Simulation summary

Within a mean-field microkinetic model on rev-vdW-DF2 (worse than guessing on published processes), Ru deposited on Ru(0001) by thermal ALD with sequential pulses of Ru(C6H6)(tmm) and H2O (doses: 10 Pa for 2 s then 100 Pa for 10 s, with 5 s purges, tmm: trimethylenemethane) (remark: this model missed its lab check; the model has no sink for the precursor's carbon, so any that stays limits growth; rests on which adsorbates are assumed to crowd each other; the precursor may go on decomposing, so the real window may end far lower; the film may be impure) is found to have a lowest temperature of the ALD window (scanned from 50 to 400 °C) of 300 °C.

thermal ALD of Rh on Rh(211) using sequential pulses of CpRh(C2H4)2, O2 and H2 (doses: 10 Pa for 2 s then 100 Pa for 10 s then 100 Pa for 10 s, with 5 s purges) was studied in a mean-field microkinetic model on RPBE//rev-vdW-DF2 (worse than guessing on published processes) (remark: this model missed its lab check; every site acts as a step edge in the model; the precursor already loosens a ligand as it lands; the model has no sink for the precursor's carbon, so any that stays limits growth; saturation is unsure, as dense layers rebuild the surface), where its lowest temperature of the ALD window (scanned from 50 to 400 °C) equals 125 °C.

Within a mean-field microkinetic model on rev-vdW-DF2 (worse than guessing on published processes), the Ir(MeCp)(COD)/O2 process for thermal ALD of Ir on Ir(111) (doses: 10 Pa for 2 s then 100 Pa for 10 s, with 5 s purges, cod: 1,5-cyclooctadiene) (remark: this model missed its lab check; the model has no sink for the precursor's carbon, so any that stays limits growth; rests on which adsorbates are assumed to crowd each other; the precursor may go on decomposing, so the real window may end far lower; the film may be impure) is found to have a lowest temperature of the ALD window (scanned from 50 to 400 °C) of 300 °C.